When a (001) slab of Ba4Zr3O10 (I4/mmm) (outermost layer O, subsurface Ba) is calculated with r2SCAN meta-GGA, the half the trace of the surface stress tensor (tensile positive) is 1.3 N/m.
When a (103) slab of YbNi2Ge2 (I4/mmm) (outermost layer Ni, subsurface Ge) is calculated with r2SCAN meta-GGA, the half the trace of the surface stress tensor (tensile positive) is 0.7 N/m.
When a (110) slab of brownmillerite Ca2MnAlO5 (outermost layer a half layer of Mn, subsurface CaO) is calculated with r2SCAN meta-GGA, the half the trace of the surface stress tensor (tensile positive) is 0.2 N/m.
When a (001) slab of LaRh2Sn4 (Pnma) (outermost layer Sn, subsurface Rh (out of RhSn), a half layer of La, Sn (out of RhSn), Sn, Sn and 2 Rh) is calculated with r2SCAN meta-GGA, the half the trace of the surface stress tensor (tensile positive) is 1.3 N/m.